| Formula | System | Theory | Rh–I distance (center to ligand) [Å] | θ(I–Rh–I) [degrees] |
|---|---|---|---|---|
| gaseous RhI2⁻ | triplet, anion of: rhodium diiodide | ωB97X-D3(BJ) | 2.599 | 180 |